crystal & symmetry & case & functional & remark & result & measured \\
\hline
LiAlSnSe4 & I-4 & - & r2SCAN meta-GGA & - & volume per atom 26.7 A^3/atom & - \\
HfRh & Pmma & - & r²SCAN+SOC & - & computed band gap 0.00 eV & HfRh (phase not stated): band gap = 0 eV (a metal, no gap) \\
LaCe2Fe3Ge9 & Fmm2 & - & r2SCAN meta-GGA & - & DOS near E_F (about ±0.4 eV) 1.125 states/eV per atom & - \\
LiLuNiPb & F-43m & +1% (001) biaxial strain & MS2 & - & E_strain 1.385 meV/atom; mean in-plane stress (negative in compression) 1.596 GPa & - \\
Sr2CoPd3Ga4 & P-4m2 & - & mBEEF & - & total magnetic moment per atom 0.16 Bohr magnetons per atom & - \\
Pb2CdSnS4 & Imm2 & - & WC & - & DOS near E_F (about ±0.4 eV) 0.058 states/eV per atom & - \\
ordered Rb0.5K0.5BaP & P-4m2 & - & HSE06 hybrid DFT & - & computed minimum direct band gap 1.679 eV; arithmetic mean of the Voigt and Reuss shear moduli 11.45 GPa; E_Hill 29.82 GPa; elastic tensor component C11 39.79 GPa; elastic tensor component C12 22.34 GPa; elastic tensor component C13 13.17 GPa & - \\
CrCo2Ir2ZnGa2 & P4mm & - & DFT (PBEsol) & - & total magnetic moment per atom 0.34 Bohr magnetons per atom & - \\
ScSiO & C2/m & in the unit cell of LaSiO & r2SCAN meta-GGA & - & average nearest-neighbour interatomic distance 2.179 Å; average nearest-neighbor distance at the 4-coordinate Sc site 2.259 Å & - \\
AlB2-type MnB2 & - & - & HSE06 hybrid DFT & not the ground state & DOS near E_F (about ±0.2 eV) 0.284 states/eV per atom; spin polarisation in the vicinity of the Fermi level 46.94 %; maximum local spin moment 3.464 μB & ordered moment = 2.6 μB (for Mn, 77 K) \\
Zr2PtNi3Si4 & P-4m2 & - & vdW-DF2 & - & volume per atom 15.3 A^3/atom & - \\
orthorhombic-II HfO2 & - & - & WC & - & computed minimum direct band gap 3.334 eV & HfO2 (phase not stated): smallest direct gap = 5.9 eV \\
cristobalite-like GeSe2 & I-42d & - & HSE06 hybrid DFT & - & computed band gap 2.72 eV & GeSe2 (amorphous): optical gap = 2.25 eV \\
Zr3Pt2Si4 & C2/m & +1.5% (010) biaxial strain & TASK & - & computed band gap 0.00 eV & - \\
YAlO2S & P4mm & (001)-plane biaxial strain: -3.6%, cell clamped out of plane & DFT (PBEsol) & - & computed band gap 3.52 eV & - \\
Ba2CaB2O6 & R-3m & - & DFT (PBEsol) & without LO-TO splitting & top zone-centre optical mode 1215 cm⁻¹ & - \\
FeIr3 & P6_3/mmc & - & PBEsol+SOC & not the ground state & DOS near E_F (about ±0.2 eV) 1.244 states/eV per atom; maximum local spin moment 2.272 μB; highest atom-resolved orbital moment m_L in absolute value 0.128 μB & - \\
Cd2LuSbO6 & C2/m & on the lattice of Ca2LuSbO6 & TASK & doubtful & m_h* (harmonic average over directions) 2.131 m₀ & - \\
YSc4GaN6 & P2/m & uniaxial strain ε = +3% along [100] & r2SCAN meta-GGA & - & m_e* 0.29 m₀ & - \\
CuSe2F & C2221 & - & SevenNet-0 (machine-learned potential) & doubtful: it relaxed to a cell whose proportions differ from the given one's by over 8%; without LO-TO splitting & top zone-centre optical mode 353 cm⁻¹ & - \\
C12H8AgN5O3 & C2 & pressure: 4 GPa & TASK & - & m_e* 1.95 m₀ & - \\
BePb3S4 & I-42m & - & HSE03 & - & computed band gap 0.68 eV & - \\
Ni4InSn2Sb & I4/mmm & - & r2SCAN meta-GGA & - & computed band gap 0.00 eV & - \\
Ni4Ag3In3 & P2/m & - & DFT (PBEsol) & - & DOS near E_F (about ±0.2 eV) 0.564 states/eV per atom; arithmetic mean of the Voigt and Reuss shear moduli 32.55 GPa; E_Hill 89.37 GPa; ν_VRH 0.373; polycrystalline longitudinal sound velocity 4.186 km s⁻¹; polycrystalline transverse sound velocity 1.886 km s⁻¹ & - \\
AgInSn & R3m & - & DFT (PBEsol) & doubtful: it relaxed to a cell whose proportions differ from the given one's by over 8% & volume per atom 22.4 A^3/atom & - \\
stannite Cu2CdGeSe4 & I-42m & +2.4% uniaxial strain along [110] & SOGGA & - & E_strain 2.646 meV/atom; applied uniaxial stress (σ > 0 for tension) 1.628 GPa & - \\
Ta5WMo6 & Immm & - & DFT (PBEsol) & - & Debye temperature derived from elastic moduli 358.9 K & - \\
Ru3GaGe2 & P-6m2 & - & PET-OMAD-S (machine-learned potential) & - & total energy with respect to the P6/mmm configuration with 60% unlike-atom pairs 72.46 meV/atom & - \\
Co2Ni2AgAl5 & P2/m & at 2 GPa & r²SCAN-L & - & DOS near E_F (about ±0.2 eV) 0.494 states/eV per atom & - \\
tetragonal CsO2 & I4/mmm & (001)-plane biaxial strain: +2.4%, cell clamped out of plane & DFT (PBEsol) & - & lowest optical phonon frequency at Γ (imaginary shown as negative) 106.3 cm⁻¹ & - \\
CrCu2ZnN & P4/mmm & - & DFT-LDA & - & DOS near E_F (about ±0.2 eV) 0.516 states/eV per atom; spin polarisation in the vicinity of the Fermi level 20.98 %; maximum local spin moment 0.825 μB; E_MAE (easy axis > 0) -0.009 meV/atom; K_u -0.127 MJ/m³; orbital contribution to the magnetic moment of the most magnetic element -0.004 μB & - \\
BaZrN2 & R-3m & -0.8% (10-10) biaxial strain & DFT (PBEsol) & - & volume per atom 15.4 A^3/atom & - \\